When F interstitial defect in a-HfO2/a-SiO2 sandwiched by two TiN(001) electrodes with 1.7 excess O/nm² (2.0 Å from the electrode's outer plane at interface 2 (with the amorphous SiO2), 8.6×10¹³ per cm²) is calculated with HSE06 (remark: one site in one model), the number of Bader electrons that the electrode gains from the defect is -0.56 and the Bader charge of the F atom is -0.68 e.